Computed values

- Ca2Co12As7 (P-6): DFT-r2SCAN number of 3d electrons per cobalt atom in filled states 7.9, centre of gravity of the occupied Co 3d states with respect to the Fermi energy -1.96 eV, number of 4s electrons per arsenic atom in filled states 1.6, centre of gravity of the occupied As 4s states with respect to the Fermi energy -12.48 eV, number of 4p electrons per arsenic atom in filled states 3.9, centre of gravity of the occupied As 4p states with respect to the Fermi energy -4.88 eV
- CrB-type ZrAl (Cmcm): DFT-r2SCAN number of 4d electrons per zirconium atom in filled states 3.1, centre of gravity of the occupied Zr 4d states with respect to the Fermi energy -1.40 eV, number of 3p electrons per aluminum atom in filled states 2.3, centre of gravity of the occupied Al 3p states with respect to the Fermi energy -2.43 eV